Task: estimate the the study of a defect in HSE06 (with r2SCAN+rVV10's lattice and size correction) result for a Sc substitutional on Mg in tetragonal BeMgTe<sub>2</sub> (I-42d, no. 122).
Answer: defect's donor level by HSE06, below the conduction-band bottom 1.05 eV and defect's deepest level by HSE06, from the nearer band edge 1.05 eV

Q: What does r²SCAN give for orthorhombic TaHfGe (Pnma, no. 62)?
A: The formation energy is -0.64 eV per atom.

Task: estimate the the study of a defect (r2SCAN+rVV10, against HSE06's band edges) result for interstitial Ag in Sn(SCN)F (Pnma).
Answer: defect's formation energy in mid-gap, under the growth that favours it 1.28 eV and interstitial's formation energy in mid-gap, from its element 1.28 eV

Task: estimate the PBEsol result for the (10-12) surface of Sc2AsSe (P63/mmc).
Answer: surface energy 1.15 J/m²